{"formula": "MoO2Cl2(a) → MoO2Cl(a) + Cl(a) on the Mo(110) surface with a preadsorbed hydrogen density of 5.3 atoms/nm²", "case": "A = 1.12 nm²", "xc": "optB88-vdW//rev-vdW-DF2", "remark": "the same calculation in rev-vdW-DF2 missed its lab check on clean surfaces' barriers; it may split as it lands", "forward activation barrier from the adsorbed reactant [eV]": 0.46}
{"formula": "atomic O adsorbed on bare Co(0001)", "case": "coverage 1.19 per nm²", "xc": "RPBE", "remark": "the same calculation in r2SCAN+rVV10 missed its lab check", "adsorbate binding energy Eb (more negative = stronger binding) [eV]": -5.20, "adsorption energy with respect to 1/2 O2(g) [eV]": -2.29}
{"formula": "Si-terminated C11b MoSi2(101) with a flat, clean surface", "case": "cut with its top layer 0.98 Å above the next (Si) layer, primitive surface cell", "xc": "r2SCAN", "remark": "not checked against measurements", "electron interband reflection coefficient": 0.01}
{"formula": "CH2NH adspecies on the Si termination of C54 TiSi2(111)", "xc": "RPBE//rev-vdW-DF2", "remark": "the same calculation in rev-vdW-DF2 missed its lab check on binding energies", "harmonic ΔG_ads at 200 °C, 10 Pa [eV]": 0.37, "harmonic ΔG_ads at 300 °C, 10 Pa [eV]": 0.65, "harmonic ΔG_ads at 400 °C, 10 Pa [eV]": 0.92}
{"formula": "amorphous 5:1:6 indium-gallium-zinc oxide", "case": "In atom (neighbours O at 2.05, 2.13, 2.14, 2.18 and 2.19 Å; nearest metal Ga at 3.05 Å; 3.72 Å from the defect) at interstitial H (charge +1; as a hydroxyl; nearest metals Zn at 2.4 Å, Zn at 2.4 Å, In at 2.5 Å, Zn at 2.8 Å and In at 2.9 Å)", "xc": "HSE06 on r²SCAN geometries", "remark": "such values missed their lab check, which had only other elements; a learned potential made the glass", "indium-115 quadrupolar coupling C_Q [MHz]": -134, "ηQ": 0.42}
{"formula": "gas-phase reaction Rh(allyl)(CO)3 → Rh(CO)3 + allyl", "xc": "ωB97M(2)//PBE0-D3(BJ)", "remark": "not checked against measurements; far from the other functionals", "BDE at 298 K [kJ/mol]": 264.7}
{"formula": "Si", "sg": "Fd-3m", "case": "in tension along [110], other stresses relaxed", "xc": "RPBE", "remark": "the same calculation in r2SCAN missed its lab check", "ideal strength in tension (first peak of the true stress vs. strain curve) [GPa]": 18.1}
{"formula": "gas-phase dissociation MoCp(CO)(NO) → MoCp(CO) + NO", "xc": "r²SCAN-D4//ωB97X-D3(BJ)", "remark": "not checked against measurements; a ground state's spin is unsure", "bond dissociation energy at 0 K [eV]": 3.72}
{"formula": "SiBr2Cl* → SiBr2* + Cl* on the Si-terminated NbSi2(10-12) surface", "xc": "RPBE//rev-vdW-DF2", "remark": "not checked against measurements", "reaction energy at infinite separation of the adsorbed species [eV]": -0.25}
{"formula": "clean NiSi(010) surface (indexed in Pnma with b as the shortest axis)", "case": "Cl atom (bonded to Ta; Cl-Ta 2.27 Å) of intact adsorbed TaCl5, adsorbed at an areal density of 0.89/nm²", "xc": "RPBE ΔSCF on r²SCAN+rVV10 geometries", "remark": "not checked against measurements; the thin slab distorts; the surface is metastable, as it has a lower form; at best metastable, as a reacted form is lower", "shift in chlorine 2p3/2 binding energy, referred to the vacuum level by adding the adsorbate-free surface's work function, from that of Ta-bonded Cl lying 2.32 Å from its heavy neighbor in TaCl5 vapor [eV]": -1.97}
{"formula": "SiO2 on Si(111)", "case": "Si atom (bonded to 4 Si at 2.36 to 2.43 Å; 2.6 Å from the defect's centre; 1.5 Å into the Si from the interface) at interstitial H (charge -1; 0.5 Å into the amorphous SiO2 from the interface) in a stack", "xc": "r²SCAN ΔSCF on HSE06 geometries", "remark": "atoms' shifts narrowly missed their lab check; one small model of the interface; the frozen core made Si's shifts 12% too large in test molecules", "binding-energy shift of the Si 2p photoemission line from its mean position in the defect-free Si interior [eV]": -0.97}
{"formula": "wurtzite beryllium monoxide", "sg": "P6_3mc, #186", "case": "P substituting for Be (PBe), charge state +3", "xc": "r2SCAN", "off-centre shift of phosphorus relative to the lattice site [angstrom]": 0.01}
{"formula": "gas-phase dissociative ionization e⁻ + CuH(dmap) → CuH⁺ + dmap + 2 e⁻", "case": "dmap: 1-dimethylamino-2-propoxo", "xc": "ωB97M-V//ωB97X-D3(BJ)", "remark": "not checked against measurements", "thermochemical threshold Eth(0 K) [eV]": 12.04}
{"formula": "magnesium monoxide (MgO)", "sg": "Fm-3m, #225", "case": "P substituting for O (PO), most favourable atomic arrangement for each defect charge", "xc": "DD-r²SCAN", "remark": "not checked against measurements", "defect relaxation volume for q = 0 [Å³]": 20.5}
{"formula": "clean Cu(100) single-crystal surface", "case": "ordered monolayer of the thiol C12H23F3S (R-SH → RS* + ½ H2, R = 12,12,12-trifluorododecyl)", "xc": "r²SCAN+rVV10 on rev-vdW-DF2 geometries", "remark": "not checked against measurements; without the metal adatoms that real thiolates bind; a small difference, which magnifies errors", "differential reaction energy per molecule from 3.16 to 3.94 molecules/nm² (negative = favorable) [eV]": -3.0, "differential reaction energy per molecule from 3.94 to 4.51 molecules/nm² (negative = favorable) [eV]": -2.1}
{"formula": "borophosphosilicate glass (BPSG) with 3 B and 2 P atoms per 14 Si atoms (Si28B6P4O75 cell)", "case": "one CO molecule, TS geometry at one supercell's bottleneck, centred 1.85 Å from the nearest atom of the empty host, with a closest C–O contact of 2.43 Å", "xc": "r²SCAN+rVV10", "remark": "the glass is a bond-switching model; what the saddle joins is unconfirmed; the top is approximate, as no saddle converged", "ω_harm of the guest (highest mode, fixed host) [1/cm]": 2130, "guest harm. vib. freq. (2nd highest, glass fixed) [1/cm]": 370, "3rd highest harmonic frequency of the guest (host atoms fixed) [1/cm]": 280, "ω_harm of the guest (4th highest mode, fixed host) [1/cm]": 250, "ω_harm of the guest (5th highest mode, fixed host) [1/cm]": 200}
{"formula": "Al2Sc", "sg": "Fd-3m, #227", "case": "aluminum atoms randomly occupying scandium lattice sites, 5.9 defects per 100 lattice sites, i.e. 18% of the Sc sublattice, static lattice, directionally averaged", "xc": "LDA + Kubo-Greenwood on PBEsol geometries", "remark": "not checked against measurements", "ρ_res [μΩ cm]": 71.9, "ratio of residual resistivity ρ0 to defect content [μΩ cm per % of sites]": 12}
{"formula": "anion-doped polar o-ZrO2 with 3.12% of the anion sites occupied by N and 1.56% of the O sites vacant as charge compensation", "case": "mechanically free, Zr32O61N2 cell, monodomain, long axis as 1, polarization as 3, sign of P taken from the fluorite reference", "xc": "LDA", "remark": "not checked against measurements", "piezoelectric strain coefficient d33 [pm/V]": -2.5, "piezoelectric strain coefficient d31 [pm/V]": -0.2, "piezoelectric strain coefficient d32 [pm/V]": -2.9, "piezoelectric strain coefficient d15 [pm/V]": -1.3, "piezoelectric strain coefficient d24 [pm/V]": 9.4, "effective thin-film piezoelectric constant d33,f, clamped in plane, along c [pm/V]": -3.56}
{"formula": "Al2O3 (amorphous, 7.2 surface OH per nm²)", "case": "N atom (bonded to 2 C and Si, and to Al of the surface) of intact adsorbed trimethyl(pyrrolidino)silane, adsorbed at an areal density of 0.90/nm²", "xc": "PBEsol ΔSCF on r²SCAN+rVV10 geometries", "remark": "its lab check passed, but had no case like this; one small patch, and a learned potential made the glass; the surface is metastable, as it has a lower form; a bond of the surface opens", "N 1s BE (vs. E_vac of the adsorbate-free surface, one-point calibration to experiment) [eV]": 404.79}
{"formula": "HfO2 in the polar orthorhombic Pca2_1 structure with Al replacing 6.25% and Ti replacing 3.12% of the cations, charge-balanced by vacancies on 1.56% of the O sites", "case": "relaxed lattice parameters and positions (zero stress), one Hf29Al2TiO63 SQS, no configurational averaging", "xc": "r²SCAN+rVV10", "mean net Bader charge of Al [e]": 2.59, "mean net Bader charge of Hf [e]": 2.73, "mean net Bader charge of Ti [e]": 2.35, "mean net Bader charge of O [e]": -1.38}
{"formula": "surface decomposition of CH3CH2CH2CH* to CH3CH2CH2C* + H* on the Al termination of θ-CuAl2(001)", "xc": "harmonic transition-state theory on rev-vdW-DF2", "remark": "this method missed its lab check on barriers; the surface itself rearranges", "log10 kf(200 °C) in s⁻¹": 0.5, "log10 kf(300 °C) in s⁻¹": 2.7, "log10 kf(400 °C) in s⁻¹": 4.4, "log10 kb (s⁻¹ per site, unit coverages) at 300 °C": 5.0}
{"formula": "bare (-111) surface of the monoclinic polymorph of HfO2", "case": "ordered monolayer of the carboxylic acid C12H24O2 (R-COOH → RCOO* + H*, R = undecyl, H* on a surface anion), 4.58 molecules/nm², 2 per cell", "xc": "optB88-vdW on rev-vdW-DF2 geometries", "remark": "not checked against measurements", "energy of reaction per attached molecule starting from the unfunctionalised substrate and the gas (negative if downhill) [eV]": -3.35}
{"formula": "aluminum-doped HfO2 in the polar Pca2_1 phase, Al on 6.25% of cation sites with compensating V_O on 1.56% of O sites", "case": "Hf30Al2O63 SQS (one configuration), (111) film strained biaxially by 0%, collective polarization reversal, anions crossing the cation planes, Pbcm-mediated", "xc": "r²SCAN+rVV10", "volume per cation site (TS) [Å³]": 32.24, "theoretical VBM–CBM gap (at the transition state) [eV]": 4.0}
{"formula": "wolfram (W)", "sg": "Im-3m, #229", "case": "stretched along [100] with all other stress components relaxed to a constant 8 GPa hydrostatic pressure, stress and strain in excess of their hydrostatic values", "xc": "r2SCAN", "min. phonon freq. (12.5% tensile strain, small-supercell q-points, excl. Γ acoustic modes, imaginary if < 0) [THz]": 2.38}